Calculated properties

a single Cu adatom on W(110) with Sb in a quarter of its top layer | DFT (PBEsol) (remark: the same calculation in r2SCAN+rVV10 missed its lab check on metal adatoms; the added element's arrangement is assumed) | E<sub>ads</sub> (vs. isolated atom, negative = bound) -3.437 eV
lone platinum adatom on Pt(100) | DFT (PBEsol) (remark: the same calculation in r2SCAN+rVV10 missed its lab check on metal adatoms) | E<sub>ads</sub> (vs. isolated atom, negative = bound) -5.949 eV
single Co atom adsorbed on the Ta(110) surface at a biaxial tensile strain of 3% | DFT (PBEsol) (remark: the same calculation in r2SCAN+rVV10 missed its lab check on metal adatoms; functionals disagree on its spin) | E<sub>ads</sub> (vs. isolated atom, negative = bound) -5.584 eV
single Cu adatom on Cu(111) with 25% of the surface-layer atoms replaced by Ir | DFT (PBEsol) (remark: the same calculation in r2SCAN+rVV10 missed its lab check on metal adatoms; the added element's arrangement is assumed) | E<sub>ads</sub> (vs. isolated atom, negative = bound) -3.272 eV
single Cu atom adsorbed on Nb(110) | r2SCAN+rVV10 (remark: this method missed its lab check on metal adatoms) | E<sub>ads</sub> (vs. isolated atom, negative = bound) -3.748 eV
isolated N adatom on the clean (001) surface of tetragonal β-Mo<sub>2</sub>N-type W<sub>2</sub>N | r2SCAN+rVV10 (remark: not checked against measurements; the adatom is metastable, as it's lower once it enters or rearranges the surface; the slab's magnetism may be an artefact; the surface is metastable, as it has a lower form) | E<sub>ads</sub> (vs. isolated atom, negative = bound) -5.871 eV
a single Pt adatom on graphene | DFT (PBEsol) (remark: the same calculation in r2SCAN+rVV10 missed its lab check on metal adatoms) | E<sub>ads</sub> (vs. isolated atom, negative = bound) -2.115 eV
a single W adatom on one layer of pseudomorphic W on Ru(0001) | r2SCAN+rVV10 (remark: this method missed its lab check on metal adatoms; the added element's arrangement is assumed) | E<sub>ads</sub> (vs. isolated atom, negative = bound) -6.934 eV
single Mo adatom on Mo(110) with 25% of the surface-layer atoms replaced by Cr | r2SCAN+rVV10 (remark: this method missed its lab check on metal adatoms; the added element's arrangement is assumed) | E<sub>ads</sub> (vs. isolated atom, negative = bound) -4.873 eV
single Mg adatom on Si(111), with one CH3 on each top Si atom | HSE06+D3(BJ)//r2SCAN+rVV10 (remark: the same calculation in r2SCAN+rVV10 missed its lab check on metal adatoms) | E<sub>ads</sub> (vs. isolated atom, negative = bound) -0.216 eV
single copper adatom on Co(0001) whose surface layer is a quarter Ru | r2SCAN+rVV10 (remark: this method missed its lab check on metal adatoms; the added element's arrangement is assumed) | E<sub>ads</sub> (vs. isolated atom, negative = bound) -3.426 eV
a single Al adatom on bare β-Mo2N(001) | RPBE (remark: the same calculation in r2SCAN+rVV10 missed its lab check on metal adatoms) | E<sub>ads</sub> (vs. isolated atom, negative = bound) -3.220 eV
isolated Mo_ad on θ-TaN(0001) (clean, Ta termination) | RPBE (remark: the same calculation in r2SCAN+rVV10 missed its lab check on metal adatoms) | E<sub>ads</sub> (vs. isolated atom, negative = bound) -4.762 eV
single O atom adsorbed on Ag(111) | DFT (PBEsol) (remark: not checked against measurements) | E<sub>ads</sub> (vs. isolated atom, negative = bound) -3.822 eV
single Ir atom adsorbed on the Ti(0001) surface at a biaxial tensile strain of 1.5% | r2SCAN+rVV10 (remark: this method missed its lab check on metal adatoms) | E<sub>ads</sub> (vs. isolated atom, negative = bound) -7.971 eV
single Al adatom on clean NiAl(110) | RPBE (remark: the same calculation in r2SCAN+rVV10 missed its lab check on metal adatoms) | E<sub>ads</sub> (vs. isolated atom, negative = bound) -2.785 eV